DFT results

PBE0-D3(BJ)/SMD//B3LYP-D4 predicts that hydrolytic cleavage of the silicon–oxygen bond of the SiO2 model compound Si(OSiH3)2(OCH3)-OSiH3 by H3O⁺ in aqueous acid (3 extra explicit H2O, [etchant] = 1 M, associative alternative to the lowest pathway found) (remark: this method missed its lab check; probably too high, as the hydronium must stay beside the bond) has a Gibbs energy of activation at 25 °C taken as the largest increase from the reactants or any preceding minimum of 99.2 kJ/mol.
r²SCAN+rVV10 with HSE06 band edges predicts that C at the Mo position in 2H-molybdenum diselenide (remark: a charge may not be stable) has a lower limit of the stable charge states of -2 e.